Computed values

With HSE06, we obtain for substitutional Mn on the In site in c-In2O3 (charge +1, spin 3/2, on the In site with 6 O at a mean 2.18 Å, about S6 symmetry, nucleus: In with 6 O at 2.11 to 2.22 Å, 3.82 Å from the atom with the most spin, mean of 6 alike) (remark: the isotropic part lacks core polarization) a ¹¹⁵In isotropic hyperfine constant of 12.2 MHz and a ¹¹⁵In anisotropic HF coupling A_aniso (A∥ = A_iso + 2A_aniso) of 0.45 MHz.
With r²SCAN on HSE06 geometries, we obtain for Zn on the Ga site in ZnGaInO4 (No. 10) (Ga and Zn ordered in rows, charge +1, spin 1, about Cs symmetry, nucleus: In with 6 O at 2.16 to 2.23 Å, 4.68 Å from the atom with the most spin) (remark: a mean over unlike nuclei or directions; the isotropic part lacks core polarization) a ¹¹⁵In isotropic hyperfine constant of -36.2 MHz and a ¹¹⁵In anisotropic HF coupling A_aniso (A∥ = A_iso + 2A_aniso) of 0.28 MHz.